HSE06 hybrid DFT run on monoclinic O2Zr [P2_1/c], Au on the Zr site, charge -2, spin 1/2, about C1 symmetry, nucleus: O with 2 Zr at 2.00 to 2.09 Å and 1 Au at 2.08 Å, 2.08 Å from the atom with the most spin finished: integrated p spin density inside the atomic PAW sphere = 0.090 electrons